Within EAM (force field), Ti4PtNiAl6 (Imm2) is found to have a volume of 16.3 Å³/atom. InMgRbTe2 (Cmme) was studied in LDA, where its volume equals 37.9 Å³/atom. Within r²SCAN+D3(BJ), C4H4I2CdN2 (C2/c) is found to have a volume of 16.0 Å³/atom. VW3S8 (P-6m2) was studied in rev-vdW-DF2, where its volume equals 17.8 Å³/atom. Within PBEsol, Fe2Co2Pd3 (R3m) is found to have a volume of 12.7 Å³/atom. Within r²SCAN+rVV10, ordered ScZr0.5Ti0.5Co2 (P4/mmm) ((100)-plane biaxial strain: +2.4%) (remark: doubtful) is found to have a volume of 15.5 Å³/atom. VTa2TiC3 (R3m) was studied in PET-OMat-S (machine-learned potential), where its volume equals 11.7 Å³/atom. Within r²SCAN+D3(BJ)-ATM, Ti3Te4 (R-3) ((0001)-plane biaxial strain: -2%) is found to have a volume of 27.6 Å³/atom.